Calculated properties

SrY2O4 (Fd-3m)
functional: GGA-PBEsol
bulk modulus: 117 GPa

Ga3SiCN3 (Pm), neutral Si self-interstitial (Si_i), 32-atom host supercell, chemical potentials taken from the elemental phases
functional: LAK
remark: doubtful: it includes the strain energy of another functional's geometry
formation energy: 9.61 eV